Formula	Space group	System	Functional	Remark	Formation enthalpy [eV]
YCu6O8	Fm-3m	neutral Y vacancy, 60-atom cell, from the pure elements	PBEsol	-	11.51
intermetallic TaNb14Mo	P4/mmm	neutral V_Nb (site 2 of 5), 32 atoms per supercell, pure elements as reference	PBEsol	-	2.60
Cd3ZnS3Te	P3m1	neutral Te-on-S antisite (next to 4 Cd), 32-atom cell, from the pure elements	PBEsol	-	0.85
intermetallic ZrPt6Cu	P4/mmm	neutral Cu_Pt (next to 4 Cu and 8 Pt), 32 atoms per supercell, pure elements as reference	PBEsol	-	0.15
La4GePTe2	P2/m	neutral Te_P, 32 atoms per supercell, pure elements as reference	r²SCAN	-	0.03
tantalum titanium carbide Ta5Ti3C8	C222	neutral V_Ti (site 2 of 2), 32 atoms per supercell, pure elements as reference	PET-MAD-S 1.6 (machine-learned potential)	-	6.02
SrMgIrO6	P312	neutral Sr interstitial, 27-atom cell, from the pure elements	r²SCAN	-	-5.72
Zr8C3N2	C2/m	neutral C_i, 26 atoms per supercell, pure elements as reference	PBEsol	-	-1.98
intermetallic ScHfZn2	P4/mmm	neutral V_Sc, 32 atoms per supercell, pure elements as reference	HSE06	doubtful: it includes the strain energy of another functional's geometry	2.34
SnGe11	Pmm2	neutral Sn-on-Ge antisite (site 5 of 7), 24-atom cell, Ge-rich	PET-MAD-S 1.6 (machine-learned potential)	-	-0.06
RhCuAl2	Fm-3m	neutral Rh vacancy, 32-atom cell, from the pure elements	SevenNet-0 (machine-learned potential)	-	1.91
Y2Ru3RhSi4	P-4m2	neutral Si interstitial, 30-atom cell, from the pure elements	PBEsol	-	2.41
HfPd4In3	I4/mmm	neutral In-on-Pd antisite, 32-atom cell, from the pure elements	r2SCAN+SOC	doubtful: it includes the strain energy of another functional's geometry	2.30
ordered GeSb2S0.5Te3.5	Pm	neutral Ge_Te (site 6 of 7), 28 atoms per supercell, pure elements as reference	r²SCAN	doubtful: it includes the strain energy of another functional's geometry	1.26
intermetallic MgScNi4	F-43m	neutral Sc_Mg, 24 atoms per supercell, pure elements as reference	PBEsol	-	-0.66
titanium mercury bromide Ti2HgBr4	C2/m	neutral V_Ti, 28 atoms per supercell, pure elements as reference	AM05	doubtful: it includes the strain energy of another functional's geometry	1.64
Y2GeCl2	R-3m	neutral Cl vacancy, 35-atom cell, from the pure elements	PET-OMat-S+D3(BJ) (machine-learned potential)	-	4.51
Pb7S5SeTe	Cm	neutral V_S (site 3 of 5), 42 atoms per supercell, pure elements as reference	HSE06	doubtful: it includes the strain energy of another functional's geometry	2.26
Zr2NiSi3	Fmmm	neutral Si vacancy (site 2 of 2), 24-atom cell, from the pure elements	PBEsol	-	2.07
intermetallic V6MoFe	Pm-3	neutral vanadium-on-Mo antisite defect, 32 atoms per supercell, pure elements as reference	PBEsol	-	-0.13
ordered W0.25Mo0.75Se1.5Te0.5	Imm2	neutral V_Se (site 2 of 3), 24 atoms per supercell, pure elements as reference	optB88-vdW	doubtful: it includes the strain energy of another functional's geometry	3.10
intermetallic V2Pd	Fd-3m	neutral vanadium-on-Pd antisite defect, supercell of 24 atoms, under vanadium-rich conditions	r²SCAN	-	0.36
Rb2PdP2	Cmcm	neutral P interstitial, 30-atom cell, from the pure elements	r²SCAN	-	0.43
Y2CuGeBi	P63/mmc	neutral Bi-on-Cu antisite, 30-atom cell, from the pure elements	HSE06	doubtful: it includes the strain energy of another functional's geometry	2.10
hafnium titanium tin sulfide HfTi2SnS8	P2/m	neutral O_i, 24 atoms per supercell, pure elements as reference	HSE06+D3(BJ)	doubtful: it includes the strain energy of another functional's geometry	-0.92
yttrium scandium nitride YScN2	P2/m	neutral V_N (site 2 of 4), 24 atoms per supercell, pure elements as reference	r²SCAN	-	3.72
ordered In0.8Al0.2N	Cm	neutral V_N (site 5 of 5), 30 atoms per supercell, pure elements as reference	r2SCAN+D3(BJ)-ATM+SOC	doubtful: it includes the strain energy of another functional's geometry	2.60
barium lanthanum niobium oxide Ba2LaNbO6	R-3	neutral Nb_Ba, 30 atoms per supercell, pure elements as reference	PET-OMat-S (machine-learned potential)	-	4.08
ordered CaZn2Ge0.5Si1.5	P-4m2	neutral V_Ca, 30 atoms per supercell, pure elements as reference	r²SCAN	-	2.86
TiMo3Se2Te6	P3m1	neutral V_Se (next to 3 Ti), 36 atoms per supercell, pure elements as reference	r2SCAN+rVV10	doubtful: a reported test of magnetic order or of stability may not show what is said of it	1.31
ordered LaRuGe0.5Si0.5	P4mm	neutral V_Ru, 24 atoms per supercell, pure elements as reference	PET-OMAD-S (machine-learned potential)	-	1.68
magnesium vanadium indium sulfide Mg2VIn3S8	R-3m	neutral Vac_S (next to 2 In, 1 Mg and 1 V), 28 atoms per supercell, pure elements as reference	r²SCAN	doubtful: the reference from which the result counts may be unsound	2.12